DFT results

| crystal | symmetry | system | functional | remark | result |
|---|---|---|---|---|---|
| BaZrN2 | R-3m | - | SevenNet-0 (machine-learned potential) | - | lowest optical phonon at the zone centre (negative if imaginary) 62.08 cm⁻¹ |
| LaCoIrAsP | C222 | - | hybrid DFT (HSE06) | - | lowest optical phonon at the zone centre (negative if imaginary) 54.14 cm⁻¹ |
| SrMg2Ag2 | I4/mmm | - | hybrid DFT (HSE06) | - | lowest optical phonon at the zone centre (negative if imaginary) 78.05 cm⁻¹ |
| beta-InSe | - | at a pressure of 0.5 GPa | DFT (LDA) | - | lowest optical phonon at the zone centre (negative if imaginary) 21.75 cm⁻¹ |
| Ga2TeS | P4/mmm | in the Al2TeS lattice | PET-OMat-S (machine-learned potential) | - | lowest optical phonon at the zone centre (negative if imaginary) -129.7 cm⁻¹ |
| Cu3InSnBi | R3 | - | PET-OMAD-S (machine-learned potential) | - | lowest optical phonon at the zone centre (negative if imaginary) 48.49 cm⁻¹ |
| Cu2MgSiSSe3 | Cm | - | DFT (PBEsol) | - | lowest optical phonon at the zone centre (negative if imaginary) 56.66 cm⁻¹; onset of strong absorption (10 per μm) 2.139 eV; reflectance at 589 nm 30.47 %; refractive index at 589 nm 3.405; extinction coefficient at 589 nm 0.431; refractive index at 193 nm 2.308 |
| Au3AgSn3 | Cm | - | PET-OMat-S (machine-learned potential) | - | lowest optical phonon at the zone centre (negative if imaginary) 32.10 cm⁻¹ |
| ZrW2AlC2 | P63/mmc | - | PET-OMat-S (machine-learned potential) | - | lowest optical phonon at the zone centre (negative if imaginary) 49.20 cm⁻¹ |
| ZrInAl2 | P4/mmm | - | vdW-DF2 | - | lowest optical phonon at the zone centre (negative if imaginary) 103.2 cm⁻¹ |
| RbGaBiH | P3m1 | - | SG4 | - | lowest optical phonon at the zone centre (negative if imaginary) 67.70 cm⁻¹ |
| CsRbOsCl4Br2 | I-4m2 | - | DFT (PBEsol) | - | lowest optical phonon at the zone centre (negative if imaginary) 36.65 cm⁻¹ |
| Mn6RuPd | Pm-3 | - | MACE-MPA-0 (machine-learned potential) | not the ground state | lowest optical phonon at the zone centre (negative if imaginary) 79.62 cm⁻¹ |
| NbAlCo | P63/mmc | - | DFT (PBEsol) | - | lowest optical phonon at the zone centre (negative if imaginary) 82.08 cm⁻¹ |
| GaB4P4Sb | Imm2 | - | MACE-MPA-0 (machine-learned potential) | - | lowest optical phonon at the zone centre (negative if imaginary) 82.37 cm⁻¹ |
| Pd2Rh2Cu | Cmcm | - | SevenNet-0 (machine-learned potential) | - | lowest optical phonon at the zone centre (negative if imaginary) 62.92 cm⁻¹ |
| double perovskite Sr2CoNbO6 | Fm-3m | - | PET-OMat-S (machine-learned potential) | - | lowest optical phonon at the zone centre (negative if imaginary) -44.23 cm⁻¹ |
| La4LuZr3Bi2Sb2 | C2 | - | PET-OMat-S (machine-learned potential) | - | lowest optical phonon at the zone centre (negative if imaginary) 48.15 cm⁻¹ |
| CO2-III | Cmce | at a pressure of 6 GPa | rev-vdW-DF2 | - | lowest optical phonon at the zone centre (negative if imaginary) 105.8 cm⁻¹ |
| Ta5V3N6 | C2/m | - | PET-OMat-S (machine-learned potential) | - | lowest optical phonon at the zone centre (negative if imaginary) 82.04 cm⁻¹ |
| CaTiIrAl | P4/nmm | - | PET-OMat-S (machine-learned potential) | - | lowest optical phonon at the zone centre (negative if imaginary) -45.39 cm⁻¹ |
| PtCuO4 | I41md | - | PET-OMat-S (machine-learned potential) | - | lowest optical phonon at the zone centre (negative if imaginary) -48.55 cm⁻¹ |
| Ag2Se3 | Fdd2 | - | MACE-MPA-0 (machine-learned potential) | - | lowest optical phonon at the zone centre (negative if imaginary) 16.84 cm⁻¹ |
| NaLiV2S4 | P-3m1 | - | DFT (PBEsol) | - | lowest optical phonon at the zone centre (negative if imaginary) 67.60 cm⁻¹ |